First-principles data

ωB97M-V//ωB97X-D3(BJ) run on gas-phase dissociation AlH3(thf)⁻ (in loosely held pieces) → AlH2(thf)⁻ (as loosely held pieces) + H, thf: tetrahydrofuran (remark: not checked against measurements; the ion is at best metastable; a dipole-bound anion wouldn't show in this basis) finished: dissociation energy (T = 0 K) = 2.76 eV
ωB97M-V//PBE0-D3(BJ) run on gas-phase reaction Se(NiPr2)2 → SeH(NiPr2) + iPrN=CMe2 (remark: not checked against measurements) finished: reaction enthalpy change, ΔH_rxn (298 K) = 21.8 kJ/mol, reaction free energy at 298 K and 1 bar = -41 kJ/mol, reaction free energy at 500 K and 1 bar = -85 kJ/mol, reaction free energy at 700 K and 1 bar = -128 kJ/mol
r2SCAN+rVV10//rev-vdW-DF2 run on tetragonal Mo3B2 (P4/mbm) (remark: not checked against measurements) finished: Gibbs free energy of formation at 200 °C (harmonic approximation) = -0.429 eV/atom, Gibbs free energy of formation at 300 °C (harmonic approximation) = -0.431 eV/atom, Gibbs free energy of formation at 400 °C (harmonic approximation) = -0.433 eV/atom
r2SCAN+rVV10 run on thiophene adsorbed on TiN(111), with a full layer of NH in the places of the next N, molecular adsorption, coverage 1.08 nm⁻² (remark: an idealized termination) finished: net atoms-in-molecules (Bader) charge on the adsorbate = 0.01 e, work function shift upon adsorption = 0.01 eV
rev-vdW-DF2//r2SCAN+rVV10 run on otherwise clean Si(001)-2×1, reaction Cl* + H* → HCl(g) (recombinative desorption) at the two atoms of one dimer (Si-Cl and Si-H), 2.36 nm² cell (remark: not checked against measurements) finished: ΔE_rxn (separated products) = 2.66 eV
DFT-r2SCAN run on magnesium oxide, Al-on-Mg substitution, charge state +1 finished: avg. Bader charge (6 O sites, 2.0 Å from defect center) = -1.68 e, avg. Bader charge (9 Mg sites, 3.0 Å from defect center) = 1.67 e, avg. Bader charge (2 Mg sites, 4.2 Å from defect center) = 1.67 e
LAK on r2SCAN geometries run on amorphous In-Ga-Zn oxide (In:Ga:Zn = 2:1:1), Ga atom (bonded to 4 O at 1.81 to 1.94 Å), defect-free, quenched sample 3 (remark: such values missed their lab check; a learned potential made the glass) finished: gallium-71 quadrupolar coupling C_Q = 19.8 MHz
DD-PBE0 on HSE06 geometries run on α-quartz silica, complex formed by an As-on-Si substitution and H in an interstitial position, charge +1, spin 1/2, about C1 symmetry, nucleus: As with 4 O at 1.71 to 2.20 Å, part of the defect and with the most spin (remark: this charge is never the stable one) finished: CQ(⁷⁵As) = -81.8 MHz, local spin population from Voronoi analysis = 0.417 electrons
B3LYP-D4/C-PCM run on the first transition state in the aqueous cleavage of the Ge-H bond of Ge(GeH3)(OH)2-H (a cluster model of germanium) by HF2⁻, 3 further explicit waters, etchant at 1 mol/L, associative path; at this point: Ge-F forms finished: distance between the central Ge and the leaving H = 1.540 Å, imaginary-mode frequency νi (magnitude) = 54 cm-1, bond-forming Ge–F distance = 2.618 Å, bond angle between the attacking and departing groups = 82 deg
r2SCAN+rVV10//rev-vdW-DF2 run on reaction 2 Ru(dmbd)(CO)3(g) + 3/2 Si2H6(g) → Ru2Si3(s) + 6 C2H2(g) + 6 CO(g) + 17/2 H2(g), dmbd: 2,3-dimethylbutadiene (remark: this method missed its lab check, putting depositions too far uphill) finished: ΔE_elec of reaction = 18.72 eV, ΔrG at 200 °C, pi = 1 bar for every gas = 5.78 eV, ΔrG at 300 °C, pi = 1 bar for every gas = 3.47 eV, ΔrG at 400 °C, pi = 1 bar for every gas = 1.15 eV
DFT-r2SCAN run on 4H-silicon carbide, N in an interstitial position, N↑ − N↓ equivalent to 0 μB at q = +1 and 1 μB at q = 0 (remark: such barriers missed their lab check, and real ones can be far lower) finished: ΔEb for electron capture, q = +1 (classical, from potential energy curves along the configuration coordinate) = 1.48 eV, ΔEb for e⁻ capture (Marcus), initial charge state +1 = 1.61 eV, classical activation energy for hole capture at charge 0, from the CC diagram = 0.03 eV, activation barrier for capture of a hole at charge 0, Marcus model = 0.02 eV
DFT-HSE06 run on bixbyite In2O3 (Ia-3), interstitial Ge, in the lowest form on its migration path (remark: depends on the cell's size; a rival form or path lies close; not checked against measurements) finished: V_rel (q = +4, EF = VBM) = 28.5 Å3, relaxation volume of the defect with charge +4, electron chemical potential at the CBM = 52.3 Å3
PBE0-D3(BJ)/SMD//B3LYP-D4 with no outer waters run on reaction [TiO(OH)4]²⁻ + C6H6O2 ⇌ [TiO(C6H4O2)(OH)2]²⁻ + 2 H2O in aqueous solution, ligand, in any protonation state: catecholate (remark: not checked against measurements, and ωB97M-V/SMD's mean absolute error on binding constants is 8.1 log units) finished: log10(Keq) at T = 25 °C = 13.4
PBEsol ΔSCF on r2SCAN+rVV10 geometries run on hydroxyl-covered monoclinic HfO2(-111) with OH densities of 2.3 nm⁻² (terminal) and 2.3 nm⁻² (bridging), N atom (in C3H9HfNO; bonded to 2 C and Hf) of the adsorbed product of the step (O)2Hf(NEtMe)2* + H2O → (O)2Hf(NEtMe)(OH)* + HNEtMe (earlier: Hf(NEtMe)4 binds at O-H and loses NEtMe as HNEtMe, then the grafted group loses NEtMe as HNEtMe to another O-H), adsorbate coverage of 0.76 per nm² (remark: its lab check passed, but had no case like this; the product may have lower forms) finished: BE(N 1s) relative to E_vac of the surface prior to adsorption (single-line experimental calibration) = 402.84 eV
harmonic transition-state theory on RPBE//rev-vdW-DF2 run on bond scission of adsorbed CH2CHCH2O that gives CH2CHCH2* and O* on copper (111) finished: lg(k_fwd/s⁻¹) at 200 °C = 6.0, lg(k_fwd/s⁻¹) at 300 °C = 7.3, lg(k_fwd/s⁻¹) at 400 °C = 8.2, log10 of the site-normalized backward rate constant in s⁻¹ at unit coverages, 300 °C = 8.9
ωB97M-V//ωB97X-D3(BJ) run on gas-phase dissociative ionization e⁻ + SiCl3(NMe2) → SiCl3 + NMe2⁺ + 2 e⁻ (remark: not checked against measurements; a ground state's spin is unsure; the ion is taken intact, though it has a lower isomer) finished: thermochemical threshold at 0 K = 13.03 eV